Calculated properties

PBE0-D3(BJ) on r2SCAN+rVV10 geometries run on amorphous InGaZnO4, reaction Ga-O + NH3 → Ga-NH2 + H-O of one molecule with one Ga-O bond, at one 1.84 Å bond picked as typical, with the attacked Ga bonded to 4 O, and the leaving O to 2 Ga and 1 Zn at angles of 115° and 122° to the bond (remark: the same calculation in r2SCAN+rVV10 missed its lab check on reaction energies; a learned potential made the glass; other bonds change too; the search is unsure in glasses with a metal; the attacked bond doesn't fully break; includes a lasting rearrangement of the glass) finished: reaction energy (from the free gas and the empty glass, negative if favourable) = 1.40 eV
HSE06 on r2SCAN geometries run on amorphous In-Ga-Zn-O (In:Ga:Zn = 3:2:1), O atom (bonded to 1 In, 1 Ga and 1 Zn; 2.54 Å from the defect) at an O vacancy with one H 2.0 Å away (charge -1; as H on metal; the missing O was bonded to 3 In and 1 Ga; the metals nearest to the vacant site are Ga at 1.8 Å, In at 1.8 Å, In at 2.2 Å, In at 2.4 Å and Ga at 3.8 Å) (remark: such values missed their lab check; a learned potential made the glass; it may ionize in a larger cell; metals trap two of the electrons, and in HSE06 such forms are almost never as stable as charge +1) finished: quadrupole coupling C_Q of ¹⁷O = 5.50 MHz
DD-PBE0 on HSE06 geometries run on wurtzite AlN [P63mc], C on N's site next to Si on Al's site, charge +1, spin 1/2, about Cs symmetry, nucleus: Al with 4 N at 1.88 to 1.94 Å, 2.95 Å from the atom with the most spin (remark: the sign means little, as η is near 1) finished: quadrupole coupling eQVzz/h of ²⁷Al = 3.56 MHz
DFT-r2SCAN run on hafnon (hafnium silicate), silicon-site phosphorus next to silicon-site phosphorus (P_Si–P_Si), charge 0, C1 symmetry, local vibrational mode: the only one (remark: its lab check passed, but had no case like this; the structure may be metastable in r2SCAN; may lie within the host's longitudinal optical band) finished: harmonic wavenumber = 1144 cm-1, harmonic wavenumber (¹⁸O in place of ¹⁶O at an O 1.53 Å from the defect's P) = 1135 cm-1
HISS run on As_Ga near the Al2O3/cation-terminated In0.5Ga0.5As(001) interface, 6.5 Å into the In0.5Ga0.5As from interface 1, the upper cation-terminated (001) face of In0.5Ga0.5As against Al2O3, at a site bonded to 4 As, Fermi level at the VBM of In0.5Ga0.5As, against grey As and α-Ga (remark: one site in one model; a hybrid's energy for a metal is a doubtful reference; not checked against measurements) finished: formation energy (charge +1) = 1.82 eV, formation energy (charge 0) = 2.39 eV
DFT-r2SCAN run on a-InZnO (In:Zn = 1:2), Zn atom (bonded to 4 O; 2.90 Å from the defect) at interstitial H (charge -1; as a hydroxyl; nearest metals Zn at 2.2 Å, In at 2.5 Å, Zn at 2.5 Å, Zn at 2.6 Å and Zn at 2.7 Å) (remark: not checked against measurements; a learned potential made the glass; it may ionize in a larger cell; metals trap two of the electrons, and in HSE06 such forms are almost never as stable as charge +1; includes a lasting rearrangement of the glass; without the cell's charged background, about 0.2 eV higher per unit of positive charge; with the core hole its sign may differ) finished: initial-state Zn 1s binding-energy shift (relative to its element's mean in the defect-free film) = 0.01 eV, initial-state Zn 1s binding-energy shift (relative to the same atom without the defect) = -0.07 eV
RPBE on r2SCAN geometries run on cubic zirconium carbide [Fm-3m], zirconium-site tin (Sn_Zr) (remark: not checked against measurements) finished: solution energy (against bulk Sn and bulk Zr) = 5.71 eV
DFT-r2SCAN run on 4H-silicon carbide, carbon-site phosphorus next to silicon-site magnesium (P_C–Mg_Si), 4H polytype, charge 0, Cs but nearly C3v symmetry, local vibrational mode: the highest of 4, mostly of atoms other than the defect's Mg (remark: may lie within the host's longitudinal optical band) finished: share of the mode's kinetic energy (on a C 2.02 Å from the defect's Mg) = 0.35, share of the mode's kinetic energy (on a C 2.03 Å from the defect's Mg) = 0.27
r2SCAN+rVV10 run on zb-GaN:Be,Ti with Be on 4.17% and Ti on 4.17% of cation sites, stress-free, one quasi-random Ga44Be2Ti2N48 cell finished: effective coordination number of Ga = 4.0, mean bond length of Ga = 1.943 Å, effective coordination number of Ti = 4.0, mean bond length of Ti = 1.920 Å, effective coordination number of Be = 3.9, mean bond length of Be = 1.818 Å
binary-encounter-Bethe (BEB) theory on G0W0 levels//ωB97X-D3(BJ) run on gaseous GeCl(OH), name: chloro(hydroxo)germanium (remark: not checked against measurements) finished: total electron-impact ionization cross section at 100 eV = 8.46 Å², total electron-impact ionization cross section at 200 eV = 6.61 Å², total electron-impact ionization cross section at 500 eV = 3.83 Å², total electron-impact ionization cross section at 1000 eV = 2.31 Å²
B3LYP-D4/C-PCM with no outer waters run on Fe(C2H8N2)2(H2O)2²⁺ (aq), octahedral, quintet, ligand bound by 4 amine N; ligand, in any protonation state: ethylenediamine finished: O-H bond length of the most positive H = 0.970 Å, zero-point energy = 726.9 kJ/mol, coordination number of Fe = 6
DFT-r2SCAN run on amorphous In-Ga-Zn-O (In:Ga:Zn = 1:1:2), O atom (neighbours Ga at 1.91 Å (which has 4 O), Ga at 1.98 Å (4 O), In at 2.19 Å (5 O), In at 2.26 Å (6 O); 2.0 Å from the defect) at an O vacancy (charge +2; the missing O was bonded to 1 In and 2 Ga; nearest metals Ga at 1.8 Å, In at 2.4 Å, Ga at 2.7 Å, Ga at 3.2 Å and In at 3.6 Å) (remark: such values missed their lab check; a learned potential made the glass) finished: quadrupole coupling C_Q of ¹⁷O = -2.18 MHz, field-gradient asymmetry η = 0.61
harmonic transition-state theory on rev-vdW-DF2 run on reaction TiCl4* → TiCl3* + Cl* on Al-terminated γ-TiAl(110) precovered with 6.6 C2H5 per nm², 1.37 nm² cell (remark: this method missed its lab check on clean surfaces' barriers; the surface itself rearranges; the program warned about an electronic state; an adsorbed state may be short-lived; the saddle has no imaginary mode on a rigid slab; the layer rearranges into a higher form than its reference, and a lower one may exist; may include a further rebuilding of the surface; may be too fast, as any rise to the separated fragments isn't counted) finished: log10 of the forward rate constant in s⁻¹ (200 °C) = -5.9, log10 of the forward rate constant in s⁻¹ (300 °C) = -2.7, log10 of the forward rate constant in s⁻¹ (400 °C) = -0.4
r2SCAN on HSE06 geometries run on cubic carbon [Fd-3m], substitutional silver dopant (Ag_C), charge +2, spin 1/2, about C3v symmetry, nucleus: C with 4 C at 1.52 to 1.54 Å, 3.64 Å from the atom with the most spin, mean of 3 alike finished: net spin on the atom (in its Voronoi cell) = 0.012 electrons
rev-vdW-DF2 run on hydroxylated α-cristobalite SiO2(101) (single silanols, 4.9 OH/nm²), band of the O-H stretch of weakly hydrogen-bonded OH bonded to Si (the higher in wavenumber of 2 such; 2 modes per cell) at the reacting site before the step O-H* + Hf(MeCp)2Me(OMe) → O-Hf(MeCp)2(OMe)* + CH4, 1.6 nm² cell (remark: such values missed their lab check in r2SCAN+rVV10) finished: harmonic wavenumber (intensity-weighted mean) = 3622 cm-1
r2SCAN ΔSCF on r2SCAN+rVV10 geometries run on non-crystalline Al2O3 carrying 7.2 OH per nm² of surface, C atom (in a molecule with no bond to the surface; bonded to 3 C and Pt) of intact adsorbed Pt(MeCp)Me3, coverage 0.90 per nm² (remark: its lab check passed, but had no case like this; one small patch, and a learned potential made the glass; the surface is metastable, as it has a lower form) finished: core-level C 1s binding energy (from the vacuum level of the adsorbate-free surface, calibrated to one measured line) = 289.79 eV